First-principles data

Calculations on Zn$_{2}$HfO$_{4}$ [C2/m, monoclinic] with MACE-MPA-0+D3(BJ) (machine-learned potential) yield a lowest optical phonon frequency at Γ (imaginary shown as negative) of 85.32 cm-1.

With SevenNet-0 (machine-learned potential), we obtain for Zr$_{2}$VCrGe$_{2}$ [Immm, orthorhombic] (remark: doubtful: the cell and its end members may not have kept one structure) a ΔH$_{mix}$ relative to ZrVGe (I4/mmm) and ZrCrGe (I4/mmm) of -12.93 meV atom⁻¹.